Computed values

With optB88-vdW//r2SCAN+rVV10, we obtain for the reaction AlH3(NMe3) → AlH2(NMe3)* + H* (AlH3(NMe3) = trihydrido(trimethylamine)aluminium) on pristine TiN(100) (cell footprint 1.16 nm²) (remark: r2SCAN+rVV10 missed its lab check on barriers; its electronic state is in doubt) an activation barrier (from the adsorbed state) of 1.42 eV and a transition-state energy (relative to the separated reactants) of -0.52 eV. With HSE06-D3(BJ)//r2SCAN+rVV10, we obtain for the reaction RuCp2 → Ru(C5H5)* + C5H5* (RuCp2 = bis(cyclopentadienyl)ruthenium) on hydroxylated monoclinic HfO2(-111), with 2.3 terminal OH and 2.3 bridging OH per nm² (1.31 nm² cell) (remark: r2SCAN+rVV10 missed its lab check on barriers; the adsorbed and transition states count from slightly different forms of the surface) an activation barrier (from the adsorbed state) of 2.08 eV.